At the r2SCAN meta-GGA level, Sc3Zr2N5 (space group #139) (spin-orbit: if heavy) shows a phonon-limited resistivity at 300 K along the best direction in r2SCAN, with any correction for spin-orbit coupling of 11.40 μΩ cm, a ratio of the highest to the lowest resistivity by direction in r2SCAN, with any correction for spin-orbit coupling of 1.21, a phonon-limited resistivity at 77 K by Ziman's formula of 0.58 μΩ cm, a rise of the phonon-limited resistivity with temperature at 300 K in r2SCAN, with any correction for spin-orbit coupling of 0.493 % per K, a Drude lifetime of the electrons at 300 K in r2SCAN, with any correction for spin-orbit coupling of 12.4 fs and a plasma energy in r2SCAN, with any correction for spin-orbit coupling of 5.71 eV.